DD-RSH-CAM with spin-orbit coupling run on SrCa2F6 (P-3m1) finished: calculated band gap E_g = 13.1 eV
HSE run on NaYSe2 (P2/m) finished: calculated band gap E_g = 2.2 eV